Relaxed structures from a DFT study of the aqueous cleavage of the Si-O bond of Si(OSiH3)F2-OSiH3 (a cluster model of SiO2) by H3PO4; 4 further explicit waters

They can include metastable forms and fragments. Learned potentials proposed many of the starting structures.

The reactants' complex (2 F, 17 H, 10 O, 1 P and 3 Si atoms, singlet), relaxed in B3LYP-D4 in a continuum of water:
33
pbc="F F F"
F 0.093 1.967 1.42
Si 1.106 2.205 0.212
F 1.541 3.736 0.372
O 0.349 2.04 -1.195
Si -0.989 2.535 -2.073
O 2.404 1.306 0.335
Si 3.293 -0.037 0.737
O -1.001 -2.995 -0.26
P -0.456 -1.687 -0.716
O -1.561 -0.683 -1.218
O 0.516 -1.878 -1.917
O 0.374 -0.935 0.394
O -1.696 -3.35 2.359
O -1.067 -0.751 2.572
O 1.729 0.156 -2.926
O -2.881 0.322 0.783
H -1.059 1.675 -3.269
H -2.196 2.406 -1.231
H -0.783 3.949 -2.457
H 2.785 -0.616 1.998
H 3.248 -1.013 -0.368
H 4.682 0.438 0.927
H 2.688 0.094 -2.791
H -2.116 -0.27 -0.47
H 0.994 -1.06 -2.301
H -2.643 -3.552 2.402
H -0.106 -0.826 1.276
H -1.34 -1.701 2.684
H -1.486 -3.295 1.393
H 1.441 0.912 -2.381
H -2.3 0.068 1.538
H -0.71 -0.449 3.42
H -2.853 1.291 0.75

The products' complex (2 F, 17 H, 10 O, 1 P and 3 Si atoms, singlet), relaxed in B3LYP-D4 in a continuum of water:
33
pbc="F F F"
F 2.496 0.891 1.317
Si 0.914 0.729 1.231
F 0.388 1.096 2.693
O 0.305 1.716 0.159
Si -0.208 3.057 -0.668
O 2.133 -0.089 -1.989
Si 3.508 0.833 -1.986
O 0.583 -0.825 0.993
P -0.006 -1.913 -0.049
O -1.073 -1.238 -0.862
O 1.248 -2.308 -0.923
O -0.394 -3.119 0.756
O -2.313 -0.484 3.062
O -2.821 0.287 0.561
O -0.289 0.485 -2.803
O -1.566 -2.855 2.94
H 0.707 3.291 -1.803
H -1.589 2.823 -1.13
H -0.168 4.208 0.264
H 4.01 1.034 -3.369
H 3.256 2.16 -1.375
H 4.509 0.085 -1.193
H -1.084 -2.987 2.01
H -0.489 0.105 -3.672
H 1.674 -1.52 -1.382
H -1.587 0.077 3.379
H -2.516 -0.168 2.133
H -3.731 0.089 0.296
H -2.248 -0.28 -0.014
H 1.267 0.234 -2.386
H -0.672 -0.149 -2.144
H -2.354 -3.426 2.957
H -1.89 -1.84 3

An intermediate (2 F, 17 H, 10 O, 1 P and 3 Si atoms, singlet), relaxed in B3LYP-D4 in a continuum of water:
33
pbc="F F F"
F 2.509 -0.002 -0.073
Si 1.146 0.645 -0.728
F 2.041 2.053 -1.111
O 0.795 0.4 -2.337
Si 1.104 1.295 -3.703
O 0.156 1.505 0.298
Si -0.076 3.14 0.504
O -1.125 -2.874 0.002
P -0.856 -1.676 -0.849
O -2.107 -0.752 -1.048
O -0.477 -2.115 -2.323
O 0.318 -0.853 -0.289
O 2.396 -2.255 1.674
O -3.269 0.003 1.123
O -0.079 -2.434 2.319
O -0.864 0.032 2.452
H 0.453 0.562 -4.815
H 0.516 2.649 -3.593
H 2.559 1.389 -3.961
H -1.231 3.268 1.422
H 1.112 3.777 1.118
H -0.39 3.785 -0.791
H -0.521 -2.709 1.436
H -2.591 -0.465 -0.192
H 0.003 -1.386 -2.774
H 3.001 -2.056 2.406
H 2.465 -1.495 1.064
H -2.514 0.01 1.757
H -3.888 -0.664 1.459
H 0.928 -2.382 2.114
H -0.378 -1.469 2.461
H -0.436 0.53 1.716
H -0.701 0.543 3.26

The products' complex (2 F, 17 H, 10 O, 1 P and 3 Si atoms, singlet), relaxed in B3LYP-D4 in a continuum of water:
33
pbc="F F F"
F 1.52 0.64 -0.602
Si 0.134 0.609 -1.385
F 0.001 2.104 -1.937
O 0.145 -0.339 -2.658
Si 0.272 -1.857 -3.327
O 0.644 -2.013 -0.393
Si 2.072 -2.297 0.38
O -0.861 -0.29 2.013
P -1.918 0.062 0.928
O -2.857 -1.063 0.714
O -2.659 1.378 1.299
O -1.116 0.423 -0.391
O 1.07 1.244 2.598
O -1.559 -3.396 0.182
O 1.109 3.493 1.03
O -1.61 3.62 0.757
H -0.774 -2.749 -2.788
H 0.046 -1.655 -4.777
H 1.627 -2.402 -3.114
H 3.17 -1.938 -0.547
H 2.201 -1.482 1.616
H 2.183 -3.732 0.751
H -0.094 0.374 2.222
H -2.135 -2.612 0.364
H -2.201 2.282 1.076
H 1.133 2.042 2.017
H 1.88 0.737 2.428
H -0.159 -2.56 -0.167
H -1.909 -3.785 -0.634
H 1.471 4.268 1.488
H 1.619 3.425 0.206
H -0.623 3.598 0.806
H -1.82 3.87 -0.157

An intermediate (2 F, 17 H, 10 O, 1 P and 3 Si atoms, singlet), relaxed in B3LYP-D4 in a continuum of water:
33
pbc="F F F"
F -0.479 -1.252 -2.748
Si -0.004 -0.502 -1.392
F -0.076 0.999 -2.161
O 1.569 -0.34 -0.98
Si 2.965 0.527 -1.157
O 0.104 -2.189 -0.605
Si 1.442 -2.818 0.232
O -0.819 -0.357 2.082
P -1.951 -0.353 1.004
O -2.731 -1.615 1.038
O -2.896 0.868 1.225
O -1.244 -0.067 -0.374
O 0.865 1.567 2.024
O -1.984 -3.527 -0.636
O 0.32 2.976 -0.277
O -1.997 3.258 1.118
H 4.008 -0.394 -1.661
H 2.775 1.645 -2.108
H 3.354 1.048 0.173
H 2.576 -3.004 -0.693
H 1.794 -1.94 1.361
H 0.958 -4.127 0.723
H -0.139 0.415 2.056
H -2.453 -2.892 -0.027
H -2.51 1.821 1.169
H 0.76 2.076 1.185
H 1.777 1.238 2.017
H -0.758 -2.81 -0.689
H -2.456 -3.491 -1.483
H 0.865 3.723 -0.567
H 0.17 2.423 -1.07
H -1.178 3.26 0.563
H -2.627 3.834 0.657
